Calculated properties

Within r2SCAN, an O atom (bonded to 1 In and 3 Zn; 2.74 Å from the defect) at an O vacancy holding two H (charge 0; as two H on metals; the missing O was bonded to 1 In and 3 Zn; nearest metals Zn at 1.9 Å, Zn at 2.1 Å, Zn at 2.2 Å, In at 2.3 Å and Zn at 3.0 Å) in amorphous indium-zinc oxide (1:3 In:Zn) (remark: such values missed their lab check; a learned potential made the glass) is found to have an electric quadrupole coupling constant C_Q of the O-17 nucleus of -2.03 MHz and a quadrupolar asymmetry parameter η_Q of 0.79.
Within HSE06 on r2SCAN geometries, an O atom (bonded to 2 In, 1 Ga and 1 Zn at 1.91 to 2.55 Å) in InGaZnO4 (amorphous, low density, 5.53 g/cm³) (defect-free, quenched sample 1) (remark: such values missed their lab check; a learned potential made the glass) is found to have an electric quadrupole coupling constant C_Q of the O-17 nucleus of 3.11 MHz.
Within LAK on r2SCAN geometries, an O atom (bonded to 4 In; 2.59 Å from the defect) at an O vacancy holding two H (charge 0; as two H on metals; the missing O was bonded to 3 In and 1 Ga; nearest metals In at 2.2 Å, In at 2.2 Å, In at 2.2 Å, Ga at 2.3 Å and In at 3.1 Å) in amorphous In-Ga-Zn oxide (In:Ga:Zn = 4:1:1) (remark: such values missed their lab check; a learned potential made the glass) is found to have an electric quadrupole coupling constant C_Q of the O-17 nucleus of 2.79 MHz.
An O atom (bonded to 1 In and 3 Zn; 3.03 Å from the defect) at an O vacancy holding one H (charge +1; as H on metal; the missing O was bonded to 1 In, 1 Ga and 2 Zn; nearest metals Zn at 1.9 Å, Ga at 1.9 Å, In at 2.2 Å, Zn at 2.4 Å and In at 3.4 Å) in amorphous In-Ga-Zn oxide (In:Ga:Zn = 1:1:2) was studied in r2SCAN (remark: such values missed their lab check; a learned potential made the glass), where its electric quadrupole coupling constant C_Q of the O-17 nucleus equals 4.44 MHz and its quadrupolar asymmetry parameter η_Q equals 0.19.
Within HSE06 on r2SCAN geometries, an O atom (bonded to 1 In and 2 Ga; 3.47 Å from the defect) at interstitial H (charge -1; as H on metal; nearest metals Ga at 1.7 Å, Ga at 1.8 Å, Ga at 2.3 Å, Ga at 2.8 Å and In at 3.3 Å) in amorphous indium-gallium oxide (1:5 In:Ga) (remark: such values missed their lab check; a learned potential made the glass; usually not the lowest form at this charge; the sign means little, as η is near 1) is found to have an electric quadrupole coupling constant C_Q of the O-17 nucleus of 4.68 MHz.
Within HSE06 on r2SCAN geometries, an O atom (bonded to 3 Ga; 2.81 Å from the defect) at an O vacancy holding one H (charge +1; as H on metal; the missing O was bonded to 3 Ga; nearest metals Ga at 1.7 Å, Ga at 1.8 Å, Ga at 2.4 Å, Ga at 3.0 Å and Ga at 3.1 Å) in amorphous Ga2O3 (a-Ga2O3) (remark: such values missed their lab check; a learned potential made the glass; includes a lasting rearrangement of the glass) is found to have an electric quadrupole coupling constant C_Q of the O-17 nucleus of 4.23 MHz.
Within HSE06 on r2SCAN geometries, an O atom (bonded to 1 In, 1 Ga and 1 Zn; 3.68 Å from the defect) at interstitial H (charge +1; as a hydroxyl; nearest metals Zn at 2.3 Å, Ga at 2.5 Å, Zn at 2.5 Å, In at 2.6 Å and Zn at 2.9 Å) in amorphous oxide with a metal composition of In:Ga:Zn = 1:1:4 (remark: such values missed their lab check; a learned potential made the glass; includes a lasting rearrangement of the glass) is found to have an electric quadrupole coupling constant C_Q of the O-17 nucleus of 5.29 MHz.
An O atom (bonded to 2 Ga and 1 Zn; 3.73 Å from the defect) at an O vacancy holding one H (charge +1; as H on metal; the missing O was bonded to 2 Ga and 2 Zn; nearest metals Ga at 1.9 Å, Zn at 2.0 Å, Zn at 2.3 Å, Ga at 2.4 Å and Ga at 3.2 Å) in amorphous gallium-zinc oxide (5:1 Ga:Zn) was studied in HSE06 on r2SCAN geometries (remark: such values missed their lab check; a learned potential made the glass), where its electric quadrupole coupling constant C_Q of the O-17 nucleus equals 6.03 MHz.
Within r2SCAN, an O atom (bonded to 1 In, 1 Ga and 2 Zn at 1.89 to 2.25 Å) in amorphous oxide with a metal composition of In:Ga:Zn = 1:3:2 (defect-free, quenched sample 7) (remark: such values missed their lab check; a learned potential made the glass) is found to have an electric quadrupole coupling constant C_Q of the O-17 nucleus of 1.69 MHz and a quadrupolar asymmetry parameter η_Q of 0.55.
An O atom (bonded to 5 Zn; 2.62 Å from the defect) at interstitial H (charge -1; as H on metal; nearest metals Zn at 1.6 Å, In at 2.1 Å, Zn at 2.6 Å, Zn at 3.2 Å and Zn at 3.2 Å) in amorphous indium-zinc oxide (1:5 In:Zn) was studied in LAK on r2SCAN geometries (remark: such values missed their lab check; a learned potential made the glass; usually not the lowest form at this charge), where its electric quadrupole coupling constant C_Q of the O-17 nucleus equals 2.35 MHz.
An O atom (bonded to 1 Ga and 3 Zn; 3.95 Å from the defect) at interstitial H (charge -1; as H on metal; nearest metals Zn at 1.6 Å, Zn at 1.8 Å, Ga at 2.8 Å, Ga at 2.9 Å and Ga at 3.1 Å) in amorphous gallium-zinc oxide (1:2 Ga:Zn) was studied in HSE06 on r2SCAN geometries (remark: such values missed their lab check; a learned potential made the glass; usually not the lowest form at this charge), where its electric quadrupole coupling constant C_Q of the O-17 nucleus equals -3.00 MHz.
Within HSE06 on r2SCAN geometries, an O atom (bonded to 4 In; 3.54 Å from the defect) at an O vacancy (charge 0; the missing O was bonded to 3 In and 1 Ga; nearest metals In at 1.5 Å, In at 1.9 Å, Ga at 2.4 Å, In at 2.8 Å and Zn at 3.2 Å) in amorphous oxide with a metal composition of In:Ga:Zn = 2:1:1 (remark: such values missed their lab check; a learned potential made the glass; includes a lasting rearrangement of the glass) is found to have an electric quadrupole coupling constant C_Q of the O-17 nucleus of 2.31 MHz.
Within LAK on r2SCAN geometries, an O atom (bonded to 2 In and 1 Ga; 2.34 Å from the defect) at interstitial H (charge -1; as H on metal; nearest metals Ga at 1.6 Å, Ga at 2.1 Å, Ga at 3.1 Å, In at 3.2 Å and In at 3.2 Å) in amorphous In-Ga-Zn oxide (In:Ga:Zn = 3:1:1) (remark: such values missed their lab check; a learned potential made the glass; usually not the lowest form at this charge) is found to have an electric quadrupole coupling constant C_Q of the O-17 nucleus of 5.40 MHz.
Within r2SCAN, an O atom (bonded to 1 In and 2 Ga; to 1 In, 2 Ga and 1 Zn without the defect; 3.45 Å from the defect) at interstitial H (charge -1; as a hydroxyl; nearest metals Ga at 2.4 Å, In at 2.4 Å, Ga at 2.6 Å, Ga at 2.7 Å and Ga at 3.3 Å) in amorphous In-Ga-Zn oxide (In:Ga:Zn = 1:4:1) (remark: such values missed their lab check; a learned potential made the glass; metals trap two of the electrons, and in HSE06 such forms are almost never as stable as charge +1; includes a lasting rearrangement of the glass) is found to have an electric quadrupole coupling constant C_Q of the O-17 nucleus of 5.58 MHz and a quadrupolar asymmetry parameter η_Q of 0.08.
Within r2SCAN, an O atom (bonded to 2 In and 1 Ga; 2.54 Å from the defect) at an O vacancy holding two H (charge 0; as two H on metals; the missing O was bonded to 1 In and 2 Ga; nearest metals Ga at 1.9 Å, In at 2.4 Å, In at 3.1 Å, Ga at 3.3 Å and Ga at 3.4 Å) in amorphous indium-gallium oxide (1:2 In:Ga) (remark: such values missed their lab check; a learned potential made the glass; includes a lasting rearrangement of the glass) is found to have an electric quadrupole coupling constant C_Q of the O-17 nucleus of 3.74 MHz and a quadrupolar asymmetry parameter η_Q of 0.80.
Within HSE06 on r2SCAN geometries, an O atom (bonded to 3 In; to 3 In and 1 Zn without the defect; 1.52 Å from the defect) at an O vacancy holding two H (charge +2; as one H on metal and a hydroxyl; the missing O was bonded to 1 In and 2 Zn; nearest metals Zn at 1.9 Å, In at 2.2 Å, Zn at 2.4 Å, In at 3.1 Å and Zn at 3.6 Å) in amorphous In-Ga-Zn oxide (In:Ga:Zn = 2:1:3) (remark: such values missed their lab check; a learned potential made the glass) is found to have an electric quadrupole coupling constant C_Q of the O-17 nucleus of 3.89 MHz.
Within r2SCAN, an O atom (bonded to 4 In; 2.33 Å from the defect) at an O vacancy holding two H (charge +2; as one H on metal and a hydroxyl; the missing O was bonded to 4 In; nearest metals In at 2.0 Å, In at 2.3 Å, In at 2.4 Å, In at 3.0 Å and In at 3.7 Å) in amorphous In2O3 (remark: such values missed their lab check; a learned potential made the glass) is found to have an electric quadrupole coupling constant C_Q of the O-17 nucleus of 4.73 MHz and a quadrupolar asymmetry parameter η_Q of 0.23.
An O atom (bonded to 2 In and 1 Zn at 1.89 to 2.11 Å) in amorphous oxide with a metal composition of In:Ga:Zn = 5:1:6 (defect-free, quenched sample 1) was studied in HSE06 on r2SCAN geometries (remark: such values missed their lab check; a learned potential made the glass), where its electric quadrupole coupling constant C_Q of the O-17 nucleus equals 4.68 MHz.
An O atom (bonded to 3 In and 1 Ga at 1.90 to 2.33 Å) in amorphous In-Ga-Zn oxide (In:Ga:Zn = 3:1:2) (defect-free, quenched sample 5) was studied in HSE06 on r2SCAN geometries (remark: such values missed their lab check; a learned potential made the glass), where its electric quadrupole coupling constant C_Q of the O-17 nucleus equals -2.02 MHz.
Within r2SCAN with semicore states, an O atom (bonded to 4 In at 2.08 to 2.60 Å) in amorphous indium-gallium oxide (3:1 In:Ga) (defect-free, quenched sample 3) (remark: such values missed their lab check; a learned potential made the glass) is found to have an electric quadrupole coupling constant C_Q of the O-17 nucleus of 2.83 MHz.
An O atom (bonded to 3 In and 1 Zn; 3.35 Å from the defect) at interstitial H (charge -1; as a hydroxyl; nearest metals In at 2.6 Å, In at 2.8 Å, Zn at 2.8 Å, In at 2.9 Å and Zn at 3.0 Å) in amorphous In-Ga-Zn oxide (In:Ga:Zn = 4:2:3) was studied in r2SCAN (remark: such values missed their lab check; a learned potential made the glass; it may ionize in a larger cell; metals trap two of the electrons, and in HSE06 such forms are almost never as stable as charge +1), where its electric quadrupole coupling constant C_Q of the O-17 nucleus equals 2.61 MHz and its quadrupolar asymmetry parameter η_Q equals 0.52.
Within HSE06 on r2SCAN geometries, an O atom (bonded to 2 Ga and 1 Zn; 3.96 Å from the defect) at interstitial H (charge -1; as a hydroxyl; nearest metals Ga at 2.4 Å, Zn at 2.4 Å, Ga at 2.7 Å, Ga at 2.9 Å and Ga at 2.9 Å) in amorphous gallium-zinc oxide (2:1 Ga:Zn) (remark: such values missed their lab check; a learned potential made the glass; metals trap two of the electrons, and in HSE06 such forms are almost never as stable as charge +1; includes a lasting rearrangement of the glass) is found to have an electric quadrupole coupling constant C_Q of the O-17 nucleus of 3.78 MHz.
An O atom (bonded to 1 In, 1 Ga and 1 Zn at 1.83 to 2.19 Å) in amorphous oxide with a metal composition of In:Ga:Zn = 1:2:1 (defect-free, quenched sample 2) was studied in LAK on r2SCAN geometries (remark: such values missed their lab check; a learned potential made the glass), where its electric quadrupole coupling constant C_Q of the O-17 nucleus equals 3.36 MHz.
An O atom (bonded to 4 In; to 3 In without the defect; 3.79 Å from the defect) at an O vacancy holding one H (charge -1; as H on metal; the missing O was bonded to 3 In and 1 Zn; nearest metals In at 1.7 Å, Zn at 2.1 Å, In at 2.5 Å, In at 2.6 Å and In at 3.4 Å) in amorphous In-Ga-Zn oxide (In:Ga:Zn = 5:1:3) was studied in r2SCAN (remark: such values missed their lab check; a learned potential made the glass; it may ionize in a larger cell; metals trap two of the electrons, and in HSE06 such forms are almost never as stable as charge +1), where its electric quadrupole coupling constant C_Q of the O-17 nucleus equals 2.21 MHz and its quadrupolar asymmetry parameter η_Q equals 0.80.
Within r2SCAN with semicore states, an O atom (bonded to 1 In and 3 Zn at 1.95 to 2.11 Å) in amorphous indium-zinc oxide (1:1 In:Zn) (defect-free, quenched sample 4) (remark: such values missed their lab check; a learned potential made the glass) is found to have an electric quadrupole coupling constant C_Q of the O-17 nucleus of -2.51 MHz.
Within HSE06 on r2SCAN geometries, an O atom (bonded to 3 In; 3.07 Å from the defect) at an O vacancy holding one H (charge -1; as H on metal; the missing O was bonded to 4 In; nearest metals In at 2.2 Å, In at 2.4 Å, In at 2.5 Å, In at 2.6 Å and In at 2.6 Å) in amorphous oxide with a metal composition of In:Ga:Zn = 10:1:1 (remark: such values missed their lab check; a learned potential made the glass; it may ionize in a larger cell; metals trap two of the electrons, and in HSE06 such forms are almost never as stable as charge +1) is found to have an electric quadrupole coupling constant C_Q of the O-17 nucleus of 5.07 MHz.
Within r2SCAN, an O atom (bonded to 2 In, 1 Ga and 1 Zn at 1.87 to 2.22 Å) in amorphous oxide with a metal composition of In:Ga:Zn = 2:1:2 (defect-free, quenched sample 2) (remark: such values missed their lab check; a learned potential made the glass) is found to have an electric quadrupole coupling constant C_Q of the O-17 nucleus of -1.89 MHz and a quadrupolar asymmetry parameter η_Q of 0.74.
Within r2SCAN, an O atom (bonded to 1 In and 3 Zn; 3.15 Å from the defect) at interstitial H (charge -1; as H on metal; nearest metals Zn at 1.6 Å, In at 1.9 Å, Zn at 2.7 Å, Zn at 2.8 Å and Zn at 2.8 Å) in amorphous In-Zn oxide (In:Zn = 1:2) (remark: such values missed their lab check; a learned potential made the glass; the structure isn't a minimum in HSE06; usually not the lowest form at this charge) is found to have an electric quadrupole coupling constant C_Q of the O-17 nucleus of 3.29 MHz and a quadrupolar asymmetry parameter η_Q of 0.39.